Computed values

Compound	Symmetry	System	Theory	Magnetic moment per atom [Bohr magnetons per atom]
α-cobaltous sulfate	-	+2.4% equibiaxial strain in (100)	DFT (r2SCAN)	0.50
VSn2S2Se4	Cm	+2.25% biaxial strain in the (001) plane	PBE+D3(BJ)	0.12